{"formula": "C6H14ClEuN10O7", "sg": "#2", "xc": "r2SCAN+rVV10 shifted to the HSE06 gap", "refractive index at 589 nm (at 40° from c)": 1.75, "refractive index at 589 nm (at 50° from c)": 2.01, "refractive index at 589 nm (at 37° from b)": 2.19}
{"formula": "EuYSi4N7", "sg": "#186", "xc": "r2SCAN shifted to the HSE06 gap", "refractive index at 589 nm (across c)": 2.16, "refractive index at 589 nm (along c)": 2.18}
{"formula": "BaMg2Se3", "sg": "#71", "xc": "r2SCAN+rVV10 shifted to the HSE06 gap", "refractive index at 589 nm (along a)": 2.37, "refractive index at 589 nm (along b)": 2.44, "refractive index at 589 nm (along c)": 2.41}
{"formula": "NdBr2F", "sg": "#160", "xc": "r2SCAN+rVV10 shifted to the HSE06 gap", "refractive index at 589 nm (across c)": 1.94, "refractive index at 589 nm (along c)": 1.93}
{"formula": "RbIn(SO4)2", "sg": "C2/m", "xc": "r2SCAN shifted to the HSE06 gap", "refractive index at 589 nm (at 18° from a)": 1.57, "refractive index at 589 nm (along b)": 1.58, "refractive index at 589 nm (at 12° from c)": 1.60}
{"formula": "CaBi2Se4", "sg": "#166", "xc": "r2SCAN+rVV10 shifted to the HSE06 gap", "refractive index at 589 nm (across c)": 4.22, "refractive index at 589 nm (along c)": 3.74}
{"formula": "CuBeF5", "sg": "#15", "xc": "r2SCAN shifted to the HSE06 gap", "refractive index at 589 nm (along b)": 1.65, "refractive index at 589 nm (at 28° from c)": 1.72, "refractive index at 589 nm (at 58° from a)": 1.85}
{"formula": "PtPuBr6", "sg": "#12", "xc": "r2SCAN+rVV10 shifted to the HSE06 gap", "refractive index at 589 nm (at 33° from c)": 0.14, "refractive index at 589 nm (along b)": 2.26, "refractive index at 589 nm (at 56° from a)": 2.31}
{"formula": "Fr5PaO5", "sg": "#12", "xc": "r2SCAN+rVV10 shifted to the HSE06 gap", "refractive index at 589 nm (along b)": 1.95, "refractive index at 589 nm (at 27° from c)": 2.00, "refractive index at 589 nm (at 47° from a)": 2.08}
{"formula": "CsK2BO3", "sg": "#59", "xc": "r2SCAN shifted to the HSE06 gap", "refractive index at 589 nm (along a)": 1.67, "refractive index at 589 nm (along b)": 1.63, "refractive index at 589 nm (along c)": 1.68}
{"formula": "ordered TlBr0.25Cl0.75", "sg": "#47", "xc": "r2SCAN shifted to the HSE06 gap + spin-orbit coupling", "refractive index at 589 nm (along a)": 2.54, "refractive index at 589 nm (along b)": 2.55, "refractive index at 589 nm (along c)": 2.54}
{"formula": "CsBaPuO4", "sg": "#107", "xc": "r2SCAN shifted to the HSE06 gap", "refractive index at 589 nm (across c)": 1.98, "refractive index at 589 nm (along c)": 2.08}
{"formula": "CsCdMoF6", "sg": "#74", "xc": "r2SCAN+U shifted to the HSE06 gap", "refractive index at 589 nm (along a)": 1.55, "refractive index at 589 nm (along b)": 1.54, "refractive index at 589 nm (along c)": 1.55}
{"formula": "CsBeCrSe3", "sg": "#63", "xc": "r2SCAN+rVV10 shifted to the HSE06 gap", "refractive index at 589 nm (along a)": 2.97, "refractive index at 589 nm (along b)": 2.61, "refractive index at 589 nm (along c)": 3.06}
{"formula": "SrPdF6", "sg": "#148", "xc": "r2SCAN shifted to the HSE06 gap", "refractive index at 589 nm (across c)": 1.76, "refractive index at 589 nm (along c)": 1.86}
{"formula": "MgSn2Te3", "sg": "#70", "xc": "r2SCAN+rVV10 shifted to the HSE06 gap", "refractive index at 589 nm (along a)": 5.04, "refractive index at 589 nm (along b)": 3.97, "refractive index at 589 nm (along c)": 5.09}
{"formula": "Sr2ErPaBi4", "sg": "#10", "xc": "r2SCAN+rVV10 shifted to the HSE06 gap", "refractive index at 589 nm (nearly perpendicular to the bc plane)": 3.25, "refractive index at 589 nm (along b)": 3.93, "refractive index at 589 nm (at 6° from c)": 3.47}
{"formula": "CsTlGeOS2", "sg": "#12", "xc": "r2SCAN+rVV10 shifted to the HSE06 gap", "refractive index at 589 nm (along b)": 2.14, "refractive index at 589 nm (nearly perpendicular to the ab plane)": 2.21, "refractive index at 589 nm (at 4° from a)": 2.31}
{"formula": "K2Pb2USe6", "sg": "#12", "xc": "r2SCAN+rVV10 shifted to the HSE06 gap", "refractive index at 589 nm (perpendicular to the ab plane)": 2.53, "refractive index at 589 nm (along a)": 3.35, "refractive index at 589 nm (along b)": 3.45}
{"formula": "Pm2GaSbO7", "sg": "#74", "xc": "r2SCAN shifted to the HSE06 gap", "refractive index at 589 nm (along a)": 2.03, "refractive index at 589 nm (along b)": 2.01, "refractive index at 589 nm (along c)": 2.02}
{"formula": "WSF4", "sg": "#29", "xc": "r2SCAN+U+rVV10 shifted to the HSE06 gap", "refractive index at 589 nm (along a)": 1.99, "refractive index at 589 nm (along b)": 1.76, "refractive index at 589 nm (along c)": 2.06}
{"formula": "Li2SrCrN3", "sg": "#61", "xc": "r2SCAN shifted to the HSE06 gap", "refractive index at 589 nm (along a)": 2.65, "refractive index at 589 nm (along b)": 2.57, "refractive index at 589 nm (along c)": 2.58}
{"formula": "C10H16ClNO", "sg": "#4", "xc": "r2SCAN+rVV10 shifted to the HSE06 gap", "refractive index at 589 nm (along a)": 1.60, "refractive index at 589 nm (along b)": 1.72, "refractive index at 589 nm (perpendicular to the ab plane)": 1.76}
{"formula": "HgC4N2H4Cl2", "sg": "C2/m", "xc": "r2SCAN+rVV10 shifted to the HSE06 gap", "refractive index at 589 nm (at 18° from c)": 1.80, "refractive index at 589 nm (along b)": 1.92, "refractive index at 589 nm (at 13° from a)": 2.06}